DFT results

* 2H-cuprous ferrite (#194): r2SCAN + SOC magnetocrystalline anisotropy energy 0.19 meV per magnetic atom